{"compound": "amorphous InGaZnO₄ with a low mass density of 5.53 g cm⁻³", "system": "O atom (bonded to 1 In, 2 Ga and 1 Zn; 3.66 Å from the defect) at an O vacancy (charge 0; the missing O was bonded to 1 Ga and 3 Zn; nearest metals Zn at 1.7 Å, Ga at 1.8 Å, Zn at 2.2 Å, Zn at 3.3 Å and Zn at 3.5 Å)", "method": "HSE06 on r²SCAN geometries", "remark": "such values missed their lab check; a learned potential made the glass", "NQCC C_Q for ¹⁷O [MHz]": -2.75}
{"compound": "a-InGaZnO (In:Ga:Zn = 1:1:2)", "system": "O atom (bonded to 4 Zn; 2.56 Å from the defect) at an O vacancy holding one H (charge +1; as H on metal; the missing O was bonded to 1 In, 1 Ga and 2 Zn; nearest metals Zn at 1.6 Å, In at 2.0 Å, Ga at 2.5 Å, Zn at 3.1 Å and Zn at 3.3 Å)", "method": "r²SCAN", "remark": "such values missed their lab check; a learned potential made the glass; includes a lasting rearrangement of the glass", "NQCC C_Q for ¹⁷O [MHz]": -1.90, "EFG tensor asymmetry": 0.75}
{"compound": "amorphous In-Ga oxide (In:Ga = 1:1)", "system": "O atom (bonded to 3 Ga; 3.24 Å from the defect) at an O vacancy holding one H (charge -1; as H on metal; the missing O was bonded to 3 In and 1 Ga; nearest metals Ga at 1.7 Å, In at 1.8 Å, In at 2.5 Å, Ga at 3.6 Å and Ga at 3.7 Å)", "method": "HSE06 on r²SCAN geometries", "remark": "such values missed their lab check; a learned potential made the glass; metals trap two of the electrons, and in HSE06 such forms are almost never as stable as charge +1", "NQCC C_Q for ¹⁷O [MHz]": 5.16}
{"compound": "amorphous In-Ga-Zn oxide (In:Ga:Zn = 3:1:1)", "system": "O atom (of a hydroxyl; neighbours In at 2.14 Å (which has 6 O), In at 2.34 Å (6 O), In at 2.43 Å (5 O); H at 0.969 Å; 0.97 Å from the defect) at interstitial H (charge +1; as a hydroxyl; nearest metals In at 2.5 Å, In at 2.8 Å, In at 2.9 Å, In at 3.1 Å and In at 3.1 Å)", "method": "r²SCAN", "remark": "such values missed their lab check; a learned potential made the glass", "NQCC C_Q for ¹⁷O [MHz]": -5.84, "EFG tensor asymmetry": 0.77}
{"compound": "amorphous In-Ga-Zn oxide (In:Ga:Zn = 2:1:1)", "system": "O atom (neighbours Zn at 1.90 Å (which has 4 O), Zn at 2.01 Å (4 O), In at 2.17 Å (5 O), In at 2.25 Å (5 O); 2.56 Å from the defect) at an O vacancy holding two H (charge 0; as two H on metals; the missing O was bonded to 1 In, 1 Ga and 2 Zn; nearest metals In at 1.9 Å, Ga at 2.0 Å, Zn at 2.1 Å, Zn at 2.2 Å and Zn at 3.6 Å)", "method": "HSE06 on r²SCAN geometries", "remark": "such values missed their lab check; a learned potential made the glass", "NQCC C_Q for ¹⁷O [MHz]": 3.59, "EFG tensor asymmetry": 0.25}